Simulation summary

orthorhombic Si2S (space group Cmcm) / HSE06 / theoretical bandgap energy 0.68 eV
triclinic In3Al8BP12 (space group P1) / DD-RSH-CAM with spin-orbit coupling / theoretical bandgap energy 2.28 eV
rhombohedral HoBiS3 (space group R3c) / r²SCAN+rVV10 (remark: 4f levels left out) / theoretical bandgap energy 2.12 eV
trigonal Y2Bi2As2Se3 (space group P-3m1) / r²SCAN+D4 / theoretical bandgap energy 0.55 eV
La2ZnPdO6 (space group R-3) / HSE06 / theoretical bandgap energy 3.17 eV
tetragonal ZnMnAl4Se8 (space group P-4) / r²SCAN / theoretical bandgap energy 2.58 eV
rhombohedral In6MoO12 (space group R-3) / HSE06 / theoretical bandgap energy 3.74 eV
rhombohedral BaCO3 (barium carbonate) (space group R3m) / HSE06 / theoretical bandgap energy 6.41 eV
orthorhombic Ca5Al6O14 (pentacalcium trialuminate) (space group Cmc2_1), start: r²SCAN / GW (G0W0 from r²SCAN) / theoretical bandgap energy 7.21 eV
monoclinic Na2Pb3S4 (space group C2/m) / HSE06 / theoretical bandgap energy 2.06 eV
NaH2As3O9 (space group P-1) / DD-r²SCANH with spin-orbit coupling / theoretical bandgap energy 7.16 eV
cubic In3GaO6 (space group Ia-3) / HSE06 / theoretical bandgap energy 2.79 eV